Simulation summary

The reaction Ru(tmm)(CO)3 → Ru(tmm)(CO)2* + CO* (Ru(tmm)(CO)3 = tricarbonyl(trimethylenemethane)ruthenium) at a full inhibitor layer of 1,3-diisopropylimidazol-2-ylidene (bound by IiPr → IiPr*; 1.3 per nm²), less one molecule per cell, on bare Cu(111) slab (1.48 nm² supercell, gas pressure 10 Pa) was studied in transition-state theory on r2SCAN+rVV10 (remark: not checked against measurements; the product can fall back, so it assumes a further step that takes 1 s; with estimated vibrations), where its log10 of the net rate per site in s⁻¹, ignoring competing reactions (150 °C) equals 4.2, its log10 of the net rate per site in s⁻¹, ignoring competing reactions (250 °C) equals 3.5 and its log10 of the net rate per site in s⁻¹, ignoring competing reactions (350 °C) equals 0.9.
The reaction O-H* + HfCl4 → O-HfCl3* + HCl at a full inhibitor layer of benzotriazole (bound by benzotriazole + OH* → C6H4N3* + H2O; 4.2 per nm²), less one molecule per cell, on a-HfO<sub>2</sub> with a surface OH coverage of 6.7 per nm² (1.19 nm² supercell, gas pressure 10 Pa) was studied in transition-state theory on HSE06-D3(BJ)//r2SCAN+rVV10 (remark: not checked against measurements; an unconfirmed saddle; one patch of a glass that a learned potential made; with estimated vibrations), where its log10 of the net rate per site in s⁻¹, ignoring competing reactions (150 °C) equals 0.5, its log10 of the net rate per site in s⁻¹, ignoring competing reactions (250 °C) equals 0.0 and its log10 of the net rate per site in s⁻¹, ignoring competing reactions (350 °C) equals -0.2.
Within transition-state theory on optB88-vdW//r2SCAN+rVV10, the reaction HfCl4 → HfCl3* + Cl* at a full inhibitor layer of acetone (bound by acetone → C3H5O* + ½ H2; 4.7 per nm²), less one molecule per cell, on bare W(110) (1.48 nm² cell, gas at 10 Pa) (remark: not checked against measurements; a lower path may exist; from a constrained structure, not a true saddle; no saddle was found; the product can fall back, so it assumes a further step that takes 1 s; with estimated vibrations) is found to have a log10 of the net rate per site in s⁻¹, ignoring competing reactions (150 °C) of -8.1, a log10 of the net rate per site in s⁻¹, ignoring competing reactions (250 °C) of -9.3 and a log10 of the net rate per site in s⁻¹, ignoring competing reactions (350 °C) of -10.0.
The reaction [CH3O3S]* + Ru(EtCp)2 → EtCp* + [CH3O3S]Ru(EtCp)* (Ru(EtCp)2 = bis(ethylcyclopentadienyl)ruthenium) at a full inhibitor layer of methanesulfonic acid (bound by MeSO3H → CH3SO3* + ½ H2; 5.6 per nm²), less one molecule per cell, on bare TiN(100) (1.78 nm² cell, gas at 10 Pa) was studied in transition-state theory on optB88-vdW//r2SCAN+rVV10 (remark: not checked against measurements; a lower path may exist; from a constrained structure, not a true saddle; the final products' energy is unknown; with estimated vibrations), where its log10 of the net rate per site in s⁻¹, ignoring competing reactions (150 °C) equals -75.2, its log10 of the net rate per site in s⁻¹, ignoring competing reactions (250 °C) equals -61.0 and its log10 of the net rate per site in s⁻¹, ignoring competing reactions (350 °C) equals -51.4.
Within transition-state theory on optB88-vdW//r2SCAN+rVV10, the reaction [C4H9S]* + Ru(tmm)(CO)3 → [C4H9S]Ru(tmm)(CO)2* + CO (Ru(tmm)(CO)3 = tricarbonyl(trimethylenemethane)ruthenium) at a full inhibitor layer of butanethiol (bound by BuSH → C4H9S* + H*; 0.7 per nm²) on a-SiO<sub>2</sub> in the dried state (surface concentration of free OH: 1.4/nm²) with Si sites that are strained and exposed (1.45 nm² supercell, gas pressure 10 Pa) (remark: not checked against measurements; an unconfirmed saddle; one patch of a glass that a learned potential made; the slab has a lower form; with estimated vibrations) is found to have a log10 of the net rate per site in s⁻¹, ignoring competing reactions (150 °C) of -12.2, a log10 of the net rate per site in s⁻¹, ignoring competing reactions (250 °C) of -10.1 and a log10 of the net rate per site in s⁻¹, ignoring competing reactions (350 °C) of -8.6.
The reaction Ru(tmm)(CO)3 → Ru(tmm)(CO)2* + CO* (Ru(tmm)(CO)3 = tricarbonyl(trimethylenemethane)ruthenium) at a full inhibitor layer of diethyl disulfide (bound by Et2S2 → 2 C2H5S*; 2.5 per nm²), less one molecule per cell, on bare Ru(0001) slab (1.57 nm² supercell, gas pressure 10 Pa) was studied in transition-state theory on r2SCAN+rVV10 (remark: not checked against measurements; from a constrained structure, not a true saddle; the inhibitors move aside, over an unknown barrier; with estimated vibrations), where its log10 of the net rate per site in s⁻¹, ignoring competing reactions (150 °C) equals 4.2, its log10 of the net rate per site in s⁻¹, ignoring competing reactions (250 °C) equals 4.2 and its log10 of the net rate per site in s⁻¹, ignoring competing reactions (350 °C) equals 4.1.
Within transition-state theory on rev-vdW-DF2//r2SCAN+rVV10, the reaction Ru(tmm)(CO)3 → Ru(tmm)(CO)2* + CO* (Ru(tmm)(CO)3 = tricarbonyl(trimethylenemethane)ruthenium) on pristine (100) surface of TiC (1.21 nm² supercell, gas pressure 10 Pa) (remark: this method missed its lab check on sticking probabilities; a lower, reacted state exists; the product can fall back, so it assumes a further step that takes 1 s) is found to have a log10 of the net rate per site in s⁻¹, ignoring competing reactions (150 °C) of -5.0, a log10 of the net rate per site in s⁻¹, ignoring competing reactions (250 °C) of -6.8, a log10 of the net rate per site in s⁻¹, ignoring competing reactions (350 °C) of -8.4 and a log10 of the net rate per site in s⁻¹, ignoring competing reactions (450 °C) of -9.5.
The reaction Ru(tmm)(CO)3 → C7H5O3Ru* + H* (by C-H scission; Ru(tmm)(CO)3 = tricarbonyl(trimethylenemethane)ruthenium) on pristine W-terminated WC(0001) surface (0.88 nm² supercell, gas pressure 10 Pa) was studied in transition-state theory on r2SCAN+rVV10 (remark: this method missed its lab check on sticking probabilities; the adsorbed molecule has a nearly broken bond; with estimated vibrations), where its log10 of the net rate per site in s⁻¹, ignoring competing reactions (150 °C) equals 4.2, its log10 of the net rate per site in s⁻¹, ignoring competing reactions (250 °C) equals 4.2, its log10 of the net rate per site in s⁻¹, ignoring competing reactions (350 °C) equals 4.1 and its log10 of the net rate per site in s⁻¹, ignoring competing reactions (450 °C) equals 4.1.
The reaction C8H11O3Si* + H2 → C8H12O3Si + H* at a full inhibitor layer of trimethoxy(phenyl)silane (bound by SiPh(OMe)3 + H* → SiC8H11O2* + CH4O; 1.8 per nm²) on a-Al<sub>2</sub>O<sub>3</sub> with a surface OH coverage of 7.2 per nm² (1.11 nm² supercell, gas pressure 10 Pa) was studied in transition-state theory on HSE06-D3(BJ)//r2SCAN+rVV10 (remark: r2SCAN+rVV10 missed its lab check on layers' densities and losses; crowded by its periodic images; one patch of a glass that a learned potential made; other bonds change too; the slab has a lower form; with estimated vibrations), where its log10 of the net rate per site in s⁻¹, ignoring competing reactions (150 °C) equals -26.4, its log10 of the net rate per site in s⁻¹, ignoring competing reactions (250 °C) equals -19.6, its log10 of the net rate per site in s⁻¹, ignoring competing reactions (350 °C) equals -15.0 and its log10 of the net rate per site in s⁻¹, ignoring competing reactions (450 °C) equals -11.7.
The reaction N-H* + Ru(EtCp)2 → N-Ru(EtCp)* + EtCpH (Ru(EtCp)2 = bis(ethylcyclopentadienyl)ruthenium) at a full inhibitor layer of octylphosphonic acid (bound by OctPO3H2 + NH2* → PC8H18O3* + NH3; 4.3 per nm²) on non-crystalline Si<sub>3</sub>N<sub>4</sub> with 4.3 surface NH<sub>2</sub> and 4.3 surface NH per square nanometer (1.16 nm² supercell, gas pressure 10 Pa) was studied in transition-state theory on HSE06-D3(BJ)//r2SCAN+rVV10 (remark: not checked against measurements; from a constrained structure, not a true saddle; its edge-sharing tetrahedra may be unusually reactive; one patch of a glass that a learned potential made; other bonds change too; the final products' energy is unknown; the slab has a lower form; with estimated vibrations), where its log10 of the net rate per site in s⁻¹, ignoring competing reactions (150 °C) equals -96.4, its log10 of the net rate per site in s⁻¹, ignoring competing reactions (250 °C) equals -78.2 and its log10 of the net rate per site in s⁻¹, ignoring competing reactions (350 °C) equals -65.9.
The reaction Ru(tmm)(CO)3 → Ru(tmm)(CO)2* + CO* (Ru(tmm)(CO)3 = tricarbonyl(trimethylenemethane)ruthenium) at a full inhibitor layer of acetic acid (bound by AcOH → C2H3O* + O* + ½ H2; 3.9 per nm²), less one molecule per cell, on bare Mo(110) slab (1.54 nm² supercell, gas pressure 10 Pa) was studied in transition-state theory on r2SCAN+rVV10 (remark: not checked against measurements; from a constrained structure, not a true saddle; the inhibitors move aside, over an unknown barrier; the top is only an upper limit; the top may be a constrained point on the way into the layer; with estimated vibrations), where its log10 of the net rate per site in s⁻¹, ignoring competing reactions (150 °C) equals -9.8, its log10 of the net rate per site in s⁻¹, ignoring competing reactions (250 °C) equals -8.4 and its log10 of the net rate per site in s⁻¹, ignoring competing reactions (350 °C) equals -7.5.
The reaction Hf(NMe2)4 → C8H23HfN4* + H* (by C-H scission; Hf(NMe2)4 = tetrakis(dimethylamido)hafnium) at a full inhibitor layer of pyridine (bound by pyridine → C5H4N* + ½ H2; 4.2 per nm²), less one molecule per cell, on bare Pt(111) slab (1.67 nm² supercell, gas pressure 10 Pa) was studied in transition-state theory on r2SCAN+rVV10 (remark: not checked against measurements; assumes that the H is carried off; with estimated vibrations), where its log10 of the net rate per site in s⁻¹, ignoring competing reactions (150 °C) equals -5.0, its log10 of the net rate per site in s⁻¹, ignoring competing reactions (250 °C) equals -5.2 and its log10 of the net rate per site in s⁻¹, ignoring competing reactions (350 °C) equals -5.3.